## Cl_i defect in amorphous Ga-Zn oxide, cation ratio Ga:Zn = 5:1, mean across sites
r2SCAN + transition-state theory results
remark: a learned potential made the glass; not checked against measurements; a lower hop is often missed; one hop doesn't show how mobile it is
log10 k_hop for Cl relocating by its lowest-barrier hop, k in s⁻¹, q = -1, 100 °C: -2.9
log10 k_hop for Cl relocating by its lowest-barrier hop, k in s⁻¹, q = -1, 250 °C: 1.8
log10 k_hop for Cl relocating by its lowest-barrier hop, k in s⁻¹, q = -1, 400 °C: 4.4

## O vacancy occupied by two H in amorphous In-Ga oxide with In:Ga = 1:2, mean across sites
HSE06 + transition-state theory with r2SCAN prefactors results
remark: a learned potential made the glass; not checked against measurements; only 4 of 8 sites gave a value; a larger cell would probably lower r2SCAN's barrier at some sites
log10 of the lowest-barrier hop rate per second, two H on metals → one H on metal + hydroxyl, charge 0, 100 °C: 0.7
log10 of the lowest-barrier hop rate per second, two H on metals → one H on metal + hydroxyl, charge 0, 250 °C: 4.3
log10 of the lowest-barrier hop rate per second, two H on metals → one H on metal + hydroxyl, charge 0, 400 °C: 6.3

## H_O in a-InYO (In:Y = 5:1), mean across sites
DD-PBE0 + transition-state theory with r2SCAN prefactors results
remark: a learned potential made the glass; not checked against measurements; in r2SCAN it would probably ionise first at some sites
base-10 logarithm of the transition-state-theory rate (per second) for metal-bound H to hydroxyl conversion over the lowest barrier, q = +1, 100 °C: -1.6
base-10 logarithm of the transition-state-theory rate (per second) for metal-bound H to hydroxyl conversion over the lowest barrier, q = +1, 250 °C: 2.6
base-10 logarithm of the transition-state-theory rate (per second) for metal-bound H to hydroxyl conversion over the lowest barrier, q = +1, 400 °C: 5.0

## an O vacancy in amorphous Ga-Sn-Zn oxide (Ga:Sn:Zn = 1:2:4), mean over sites
HSE06 + transition-state theory with r2SCAN prefactors results
remark: a learned potential made the glass; not checked against measurements
log10(k/s⁻¹) for the lowest-barrier vacancy jump at 100 °C, q = +2: 4.5
log10(k/s⁻¹) for the lowest-barrier vacancy jump at 250 °C, q = +2: 7.0
log10(k/s⁻¹) for the lowest-barrier vacancy jump at 400 °C, q = +2: 8.4

## H_i defect in amorphous In-La oxide, cation ratio In:La = 5:1, mean across sites
HSE06 (relaxed in HSE06) + transition-state theory with r2SCAN prefactors results
remark: a learned potential made the glass; not checked against measurements; a larger cell would probably lower r2SCAN's barrier at some sites
base-10 logarithm of the transition-state-theory rate (per second) for metal-bound H to hydroxyl conversion over the lowest barrier, q = -1, 100 °C: -0.7
base-10 logarithm of the transition-state-theory rate (per second) for metal-bound H to hydroxyl conversion over the lowest barrier, q = -1, 250 °C: 3.2
base-10 logarithm of the transition-state-theory rate (per second) for metal-bound H to hydroxyl conversion over the lowest barrier, q = -1, 400 °C: 5.4

## hydrogen interstitial (H_i) in a-In-Ga-Zn-O with In:Ga:Zn = 5:1:3, mean across sites
r2SCAN + transition-state theory results
remark: a learned potential made the glass; not checked against measurements; leaves out hops that are too fast for the theory, which lowers the mean
log₁₀ Γ (Γ in s⁻¹), minimum-barrier O-to-O proton hop, charge +1, T = 400 °C: 8.1

## H_i defect in amorphous In-W oxide, cation ratio In:W = 14:1, mean across sites
HSE06 + transition-state theory with r2SCAN prefactors results
remark: a learned potential made the glass; not checked against measurements; in r2SCAN it would probably ionise first at most sites
log10 of the hop rate (s⁻¹) for the lowest-barrier H jump between metal atoms, charge state -1, 100 °C: 0.7
log10 of the hop rate (s⁻¹) for the lowest-barrier H jump between metal atoms, charge state -1, 250 °C: 4.3
log10 of the hop rate (s⁻¹) for the lowest-barrier H jump between metal atoms, charge state -1, 400 °C: 6.2

## H_i defect in amorphous Ga-Zn oxide, cation ratio Ga:Zn = 2:1, mean across sites
HSE06 (relaxed in HSE06) + transition-state theory with r2SCAN prefactors results
remark: a learned potential made the glass; not checked against measurements
base-10 logarithm of the transition-state-theory rate (per second) for metal-bound H to hydroxyl conversion over the lowest barrier, q = -1, 250 °C: -1.2

## a-InGaZnO4 with interstitial H, mean across sites
HISS + transition-state theory with r2SCAN prefactors results
remark: a learned potential made the glass; not checked against measurements; leaves out hops that are too fast for the theory, which lowers the mean
log₁₀ Γ (Γ in s⁻¹), minimum-barrier O-to-O proton hop, charge +1, T = 400 °C: 7.9

## Cl_i defect in amorphous In-Zn oxide, cation ratio In:Zn = 5:1, mean across sites
HSE06 (relaxed in HSE06) + transition-state theory with r2SCAN prefactors results
remark: a learned potential made the glass; not checked against measurements; a lower hop is often missed; one hop doesn't show how mobile it is
log10 k_hop for Cl relocating by its lowest-barrier hop, k in s⁻¹, q = -1, 100 °C: -4.6
log10 k_hop for Cl relocating by its lowest-barrier hop, k in s⁻¹, q = -1, 250 °C: 0.4
log10 k_hop for Cl relocating by its lowest-barrier hop, k in s⁻¹, q = -1, 400 °C: 3.1

## oxygen interstitial (O_i) in a-In-Ga-Zn-O with In:Ga:Zn = 3:2:1, mean across sites
r2SCAN + transition-state theory results
remark: a learned potential made the glass; not checked against measurements; it may sooner change its charge at most sites; a lower hop is often missed
log10 Γ for the lowest-barrier hop of the O–O bond onto a different pair of O, Γ in s⁻¹, q = 0, 100 °C: -0.8
log10 Γ for the lowest-barrier hop of the O–O bond onto a different pair of O, Γ in s⁻¹, q = 0, 250 °C: 3.2
log10 Γ for the lowest-barrier hop of the O–O bond onto a different pair of O, Γ in s⁻¹, q = 0, 400 °C: 5.4

## Cl_O in amorphous In-Ga-Zn-O (In:Ga:Zn = 4:2:3), mean across sites
DD-PBE0 + transition-state theory with r2SCAN prefactors results
remark: a learned potential made the glass; not checked against measurements; a lower hop is often missed; one hop doesn't show how mobile it is
log10 k_hop for Cl relocating by its lowest-barrier hop, k in s⁻¹, q = +1, 100 °C: -8.5
log10 k_hop for Cl relocating by its lowest-barrier hop, k in s⁻¹, q = +1, 250 °C: -2.5
log10 k_hop for Cl relocating by its lowest-barrier hop, k in s⁻¹, q = +1, 400 °C: 0.8